Calculated properties

tetragonal ZrO2 in P42/nmc with Y at 3.12% and Ga at 3.12% of the cation sites and O vacancies at 1.56% of the O sites for charge neutrality, zero stress, one Zr30YGaO63 special quasirandom structure (SQS)
functional: HSE06 on r2SCAN+rVV10 geometries
remark: not checked against measurements
highest occupied level relative to that of the polar Pca2_1 phase, aligned at the anions: -0.17 eV
conduction-band offset relative to the polar Pca21 phase (anion-aligned): 0.39 eV

In-doped antipolar orthorhombic Pbca Hf0.5Zr0.5O2 with 18.8% In on the cation sites and 4.69% charge-compensating O vacancies on the O sites, zero stress, one Hf13Zr13In6O61 special quasirandom structure (SQS)
functional: HSE06 on r2SCAN+rVV10 geometries
remark: not checked against measurements; the polar phase is strongly distorted; a more distorted form of the stress-free polar phase is lower
highest occupied level relative to that of the polar Pca2_1 phase, aligned at the anions: -0.02 eV
conduction-band offset relative to the polar Pca21 phase (anion-aligned): -0.40 eV

(2×2)-O_fcc/Ir(111) at θ_O = 0.25, C atom (bonded to 2 H, C and S) of intact adsorbed EtSH, adsorbed at an areal density of 0.98/nm²
functional: PBEsol ΔSCF on r2SCAN+rVV10 geometries
remark: its lab check passed, but had no case like this
C 1s binding energy (referenced to the Fermi level, calibrated to one measured line): 284.81 eV

monoclinic (P21/c) HfO2 with Al on 6.25% of the cation sites and compensating vacancies on 1.56% of the O sites, stress-free, one quasi-random Hf30Al2O63 cell
functional: DFT (LDA)
remark: not checked against measurements
smallest pseudocubic lattice constant: 5.046 Å
pseudocubic lattice parameter b_pc, with a_pc ≤ b_pc ≤ c_pc: 5.102 Å
maximum pseudocubic lattice parameter: 5.216 Å

bare α-Al2O3(0001), surface Al atom (bonded to 3 O, and to N of the adsorbate; 0.3 Å above the adsorbate-free surface's top heavy atom) beside intact adsorbed NH3, coverage 0.73 per nm²
functional: HSE06 ΔSCF on r2SCAN+rVV10 geometries
remark: its calibration, in a metal, may not carry over
aluminum 2p3/2 ionisation energy referred to the adsorbate-free surface's vacuum level after calibration against a single measured line: 78.36 eV

amorphous In-Ga-Zn oxide (In:Ga:Zn = 1:1:2), O atom (bonded to 1 In, 1 Ga and 2 Zn; to 1 Ga and 2 Zn without the defect; 3.72 Å from the defect) at interstitial H (charge +1; as a hydroxyl; nearest metals Zn at 2.3 Å, Zn at 2.6 Å, Zn at 2.6 Å, In at 2.7 Å and In at 2.8 Å)
functional: DFT (r2SCAN)
remark: not checked against measurements; a learned potential made the glass; without the cell's charged background, about 0.2 eV higher per unit of positive charge; with the core hole its sign may differ
initial-state oxygen 1s core-electron binding energy minus its mean value in the film without defects: 0.38 eV
ΔE_B(O 1s, initial state) with respect to the same site in the defect-free cell: 0.40 eV

gaseous NbO(OMe)3⁻, doublet, anion of: trimethoxooxoniobium
functional: ωB97X-D3(BJ)
lowest Hirshfeld spin population among the individual methoxo ligands: 0.06
maximum Hirshfeld spin population on a single methoxide ligand: 0.07

pristine (0001) facet of Co, ordered monolayer of the sulfonic acid C4H10O3S (R-SO3H → RSO3* + ½ H2, R = butyl), molecular coverage 3.81 nm⁻², 1 per periodic cell
functional: optB88-vdW on rev-vdW-DF2 geometries
remark: this kind of calculation missed its lab check; such changes were mostly too negative; noisy by about 0.05 eV
change in work function after coating (Δφ): -0.49 eV

clean (0001) surface of ruthenium, reaction HfCp(NMe2)3 → C11H22HfN3* + H* (by C-H scission; HfCp(NMe2)3 = (cyclopentadienyl)tris(dimethylamido)hafnium) at a full inhibitor layer of iodoethane (bound by EtI → C2H4* + I* + ½ H2; 2.5 per nm²), less one molecule per cell,, simulation cell cross-section 1.57 nm²
functional: r2SCAN+rVV10
transition-state Bader charge of the reacting C atom: -0.31 e
transition-state Bader charge of the reacting H atom: -0.03 e

RhSi(011) surface process NH2* + O* → NH* + OH* (terminating layer Si, MnP-type crystal, axis order b < a < c)
functional: RPBE//rev-vdW-DF2
energy barrier measured from the isolated adsorbed reactants: 0.23 eV

reaction H2O* + F* → HF* + OH* on the Cu(111) surface
functional: rev-vdW-DF2
remark: this method missed its lab check; a lower minimum lies just before the saddle; the top lies below the separated reactants or products
energy barrier measured from the isolated adsorbed reactants: 0.23 eV

lithium-intercalated graphite (LiC6), at the r2SCAN equilibrium geometry
functional: PBEsol + Boltzmann transport with a constant mean free path
remark: the same calculation in r2SCAN missed its lab check; so anisotropic that a polycrystal's value can lie far from the mean
Hall carrier density at 295 K from the absolute value of the average Hall coefficient: 2.45 ×10²² cm⁻³
μ_Hall/ℓ (T = 295 K, MFP ℓ in nm): 2.02 cm²/(V s)